DFT results

Task: estimate the r²SCAN result for Ca3Pd3Ga8 (C2/m).
Answer: plasma frequency 3.54 eV, rms Fermi velocity 5.54 ×10⁵ m/s, resistivity times mean free path 23.7 ×10⁻¹⁶ Ω m², lowest plasma frequency 2.54 eV, highest plasma frequency 4.59 eV and resistivity times mean free path along best axis 14.4 ×10⁻¹⁶ Ω m²

Q: What does r²SCAN give for BaAu4 (C2/m)?
A: The plasma frequency is 4.07 eV, the rms Fermi velocity is 7.88 ×10⁵ m/s, the resistivity times mean free path is 24.6 ×10⁻¹⁶ Ω m², the lowest plasma frequency is 2.93 eV, the highest plasma frequency is 5.08 eV and the resistivity times mean free path along best axis is 17.4 ×10⁻¹⁶ Ω m².

Task: estimate the r²SCAN result for Sr2Cu4GaSi3 (P-4m2).
Answer: plasma frequency 5.58 eV, rms Fermi velocity 7.43 ×10⁵ m/s, resistivity times mean free path 12.0 ×10⁻¹⁶ Ω m², lowest plasma frequency 4.85 eV, highest plasma frequency 5.91 eV and resistivity times mean free path along best axis 10.6 ×10⁻¹⁶ Ω m²

Q: What does r²SCAN give for Sr2YPt9 (R-3m)?
A: The plasma frequency is 3.39 eV, the rms Fermi velocity is 3.80 ×10⁵ m/s, the resistivity times mean free path is 17.5 ×10⁻¹⁶ Ω m², the lowest plasma frequency is 2.66 eV, the highest plasma frequency is 3.70 eV and the resistivity times mean free path along best axis is 14.6 ×10⁻¹⁶ Ω m².

Task: estimate the r²SCAN result for La2RuRh3Sb4 (P-4m2).
Answer: plasma frequency 3.31 eV, rms Fermi velocity 3.81 ×10⁵ m/s, resistivity times mean free path 18.8 ×10⁻¹⁶ Ω m², lowest plasma frequency 2.07 eV, highest plasma frequency 3.78 eV and resistivity times mean free path along best axis 14.8 ×10⁻¹⁶ Ω m²

Q: What does r²SCAN give for Au3GeBi2 (Imm2)?
A: The plasma frequency is 6.01 eV, the rms Fermi velocity is 9.00 ×10⁵ m/s, the resistivity times mean free path is 12.9 ×10⁻¹⁶ Ω m², the lowest plasma frequency is 4.96 eV, the highest plasma frequency is 6.51 eV and the resistivity times mean free path along best axis is 11.0 ×10⁻¹⁶ Ω m².

Q: What does r²SCAN give for SrCu3Se3 (R-3)?
A: The plasma frequency is 2.15 eV, the rms Fermi velocity is 2.60 ×10⁵ m/s, the resistivity times mean free path is 30.3 ×10⁻¹⁶ Ω m², the lowest plasma frequency is 1.49 eV, the highest plasma frequency is 2.41 eV and the resistivity times mean free path along best axis is 24.0 ×10⁻¹⁶ Ω m².

Task: estimate the r²SCAN result for BaAu11Si (C2/m).
Answer: plasma frequency 4.13 eV, rms Fermi velocity 7.14 ×10⁵ m/s, resistivity times mean free path 21.6 ×10⁻¹⁶ Ω m², lowest plasma frequency 3.85 eV, highest plasma frequency 4.35 eV and resistivity times mean free path along best axis 19.7 ×10⁻¹⁶ Ω m²

Task: estimate the r²SCAN result for Sr2Mg3Al (R-3m).
Answer: plasma frequency 4.29 eV, rms Fermi velocity 5.56 ×10⁵ m/s, resistivity times mean free path 15.8 ×10⁻¹⁶ Ω m², lowest plasma frequency 4.02 eV, highest plasma frequency 4.78 eV and resistivity times mean free path along best axis 13.6 ×10⁻¹⁶ Ω m²

Task: estimate the r2SCAN+rVV10 result for K3LiU2Se6 (C2/m).
Answer: plasma frequency 0.37 eV, rms Fermi velocity 1.02 ×10⁵ m/s, resistivity times mean free path 395 ×10⁻¹⁶ Ω m², lowest plasma frequency 0.06 eV, highest plasma frequency 0.49 eV and resistivity times mean free path along best axis 226 ×10⁻¹⁶ Ω m²

Task: estimate the r2SCAN+rVV10 result for Sr8IrAu2 (C2/m).
Answer: plasma frequency 2.22 eV, rms Fermi velocity 3.44 ×10⁵ m/s, resistivity times mean free path 36.6 ×10⁻¹⁶ Ω m², lowest plasma frequency 1.91 eV, highest plasma frequency 2.44 eV and resistivity times mean free path along best axis 31.7 ×10⁻¹⁶ Ω m²

Q: What does r²SCAN give for NaPdPb (Fmmm)?
A: The plasma frequency is 4.53 eV, the rms Fermi velocity is 6.61 ×10⁵ m/s, the resistivity times mean free path is 17.3 ×10⁻¹⁶ Ω m², the lowest plasma frequency is 3.50 eV, the highest plasma frequency is 5.68 eV and the resistivity times mean free path along best axis is 12.1 ×10⁻¹⁶ Ω m².

Task: estimate the r²SCAN result for Cr2MnRh6 (C2/m).
Answer: plasma frequency 2.96 eV, rms Fermi velocity 2.34 ×10⁵ m/s, resistivity times mean free path 14.6 ×10⁻¹⁶ Ω m², lowest plasma frequency 2.45 eV, highest plasma frequency 3.51 eV and resistivity times mean free path along best axis 10.5 ×10⁻¹⁶ Ω m²

Task: estimate the r²SCAN result for Au4SiSb (P-1).
Answer: plasma frequency 3.47 eV, rms Fermi velocity 5.80 ×10⁵ m/s, resistivity times mean free path 25.4 ×10⁻¹⁶ Ω m², lowest plasma frequency 3.11 eV, highest plasma frequency 3.86 eV and resistivity times mean free path along best axis 21.1 ×10⁻¹⁶ Ω m²

Task: estimate the r²SCAN result for La3PdPt2 (R-3c).
Answer: plasma frequency 3.80 eV, rms Fermi velocity 4.98 ×10⁵ m/s, resistivity times mean free path 18.0 ×10⁻¹⁶ Ω m², lowest plasma frequency 3.26 eV, highest plasma frequency 4.69 eV and resistivity times mean free path along best axis 12.2 ×10⁻¹⁶ Ω m²

Q: What does r²SCAN give for Hf2NiAl8 (P4/mmm)?
A: The plasma frequency is 4.68 eV, the rms Fermi velocity is 6.02 ×10⁵ m/s, the resistivity times mean free path is 14.9 ×10⁻¹⁶ Ω m², the lowest plasma frequency is 3.30 eV, the highest plasma frequency is 5.23 eV and the resistivity times mean free path along best axis is 12.7 ×10⁻¹⁶ Ω m².

Q: What does r²SCAN give for Hf2Ni3CuIn2 (P3m1)?
A: The plasma frequency is 3.65 eV, the rms Fermi velocity is 4.48 ×10⁵ m/s, the resistivity times mean free path is 17.8 ×10⁻¹⁶ Ω m², the lowest plasma frequency is 2.20 eV, the highest plasma frequency is 4.19 eV and the resistivity times mean free path along best axis is 13.9 ×10⁻¹⁶ Ω m².

Q: What does r²SCAN give for Ca3Pd2Sb3 (Cmcm)?
A: The plasma frequency is 2.66 eV, the rms Fermi velocity is 5.08 ×10⁵ m/s, the resistivity times mean free path is 37.6 ×10⁻¹⁶ Ω m², the lowest plasma frequency is 2.01 eV, the highest plasma frequency is 3.24 eV and the resistivity times mean free path along best axis is 27.2 ×10⁻¹⁶ Ω m².

Task: estimate the r²SCAN result for MgInGa4 (Immm).
Answer: plasma frequency 7.15 eV, rms Fermi velocity 10.8 ×10⁵ m/s, resistivity times mean free path 10.9 ×10⁻¹⁶ Ω m², lowest plasma frequency 5.72 eV, highest plasma frequency 8.82 eV and resistivity times mean free path along best axis 7.99 ×10⁻¹⁶ Ω m²

Q: What does r²SCAN give for SrZn2Ga3 (P6/mmm)?
A: The plasma frequency is 7.39 eV, the rms Fermi velocity is 11.2 ×10⁵ m/s, the resistivity times mean free path is 10.5 ×10⁻¹⁶ Ω m², the lowest plasma frequency is 7.34 eV, the highest plasma frequency is 7.48 eV and the resistivity times mean free path along best axis is 10.4 ×10⁻¹⁶ Ω m².

Q: What does r²SCAN give for MgRh4Ge6 (I-42m)?
A: The plasma frequency is 2.98 eV, the rms Fermi velocity is 6.59 ×10⁵ m/s, the resistivity times mean free path is 37.5 ×10⁻¹⁶ Ω m², the lowest plasma frequency is 1.79 eV, the highest plasma frequency is 3.42 eV and the resistivity times mean free path along best axis is 28.6 ×10⁻¹⁶ Ω m².

Q: What does r²SCAN give for SrAgIn5 (P4/mmm)?
A: The plasma frequency is 6.09 eV, the rms Fermi velocity is 9.39 ×10⁵ m/s, the resistivity times mean free path is 13.2 ×10⁻¹⁶ Ω m², the lowest plasma frequency is 5.22 eV, the highest plasma frequency is 6.49 eV and the resistivity times mean free path along best axis is 12.0 ×10⁻¹⁶ Ω m².

Task: estimate the r²SCAN result for DyMnGa (P-62m).
Answer: plasma frequency 1.59 eV, rms Fermi velocity 2.22 ×10⁵ m/s, resistivity times mean free path 47.5 ×10⁻¹⁶ Ω m², lowest plasma frequency 0.77 eV, highest plasma frequency 2.52 eV and resistivity times mean free path along best axis 19.4 ×10⁻¹⁶ Ω m²

Task: estimate the r²SCAN result for Hf2TiNi3 (Pmmn).
Answer: plasma frequency 3.56 eV, rms Fermi velocity 3.46 ×10⁵ m/s, resistivity times mean free path 14.6 ×10⁻¹⁶ Ω m², lowest plasma frequency 2.13 eV, highest plasma frequency 4.99 eV and resistivity times mean free path along best axis 7.40 ×10⁻¹⁶ Ω m²

Q: What does r²SCAN give for Y2Rh3CuGa4 (P-4m2)?
A: The plasma frequency is 4.36 eV, the rms Fermi velocity is 4.65 ×10⁵ m/s, the resistivity times mean free path is 12.8 ×10⁻¹⁶ Ω m², the lowest plasma frequency is 3.06 eV, the highest plasma frequency is 4.88 eV and the resistivity times mean free path along best axis is 10.2 ×10⁻¹⁶ Ω m².

Q: What does r²SCAN give for La2Mg6Ag (C2/m)?
A: The plasma frequency is 2.82 eV, the rms Fermi velocity is 4.05 ×10⁵ m/s, the resistivity times mean free path is 27.6 ×10⁻¹⁶ Ω m², the lowest plasma frequency is 2.41 eV, the highest plasma frequency is 3.19 eV and the resistivity times mean free path along best axis is 22.9 ×10⁻¹⁶ Ω m².

Task: estimate the r²SCAN result for Cr2VTe4 (Cm).
Answer: plasma frequency 1.65 eV, rms Fermi velocity 2.60 ×10⁵ m/s, resistivity times mean free path 48.8 ×10⁻¹⁶ Ω m², lowest plasma frequency 1.30 eV, highest plasma frequency 1.92 eV and resistivity times mean free path along best axis 35.7 ×10⁻¹⁶ Ω m²

Task: estimate the r²SCAN result for Hf2ZrIrN (Cmcm).
Answer: plasma frequency 3.19 eV, rms Fermi velocity 3.88 ×10⁵ m/s, resistivity times mean free path 19.7 ×10⁻¹⁶ Ω m², lowest plasma frequency 2.48 eV, highest plasma frequency 3.83 eV and resistivity times mean free path along best axis 14.1 ×10⁻¹⁶ Ω m²

Q: What does r²SCAN give for Sc12Co5In (Immm)?
A: The plasma frequency is 1.30 eV, the rms Fermi velocity is 1.71 ×10⁵ m/s, the resistivity times mean free path is 56.7 ×10⁻¹⁶ Ω m², the lowest plasma frequency is 1.16 eV, the highest plasma frequency is 1.55 eV and the resistivity times mean free path along best axis is 44.5 ×10⁻¹⁶ Ω m².

Task: estimate the r²SCAN result for Au (R-3m).
Answer: plasma frequency 8.97 eV, rms Fermi velocity 13.8 ×10⁵ m/s, resistivity times mean free path 8.58 ×10⁻¹⁶ Ω m², lowest plasma frequency 8.80 eV, highest plasma frequency 9.05 eV and resistivity times mean free path along best axis 8.15 ×10⁻¹⁶ Ω m²
When Au (phase not stated) is measured, the plasma energy is 9.03 eV (Drude parameter).

Task: estimate the r²SCAN result for LaRuGa4 (Pmma).
Answer: plasma frequency 3.43 eV, rms Fermi velocity 4.78 ×10⁵ m/s, resistivity times mean free path 20.9 ×10⁻¹⁶ Ω m², lowest plasma frequency 2.95 eV, highest plasma frequency 4.13 eV and resistivity times mean free path along best axis 14.8 ×10⁻¹⁶ Ω m²

Q: What does r²SCAN give for NiFe2Se4 (C2/m)?
A: The plasma frequency is 2.89 eV, the rms Fermi velocity is 4.37 ×10⁵ m/s, the resistivity times mean free path is 27.0 ×10⁻¹⁶ Ω m², the lowest plasma frequency is 1.16 eV, the highest plasma frequency is 3.74 eV and the resistivity times mean free path along best axis is 16.9 ×10⁻¹⁶ Ω m².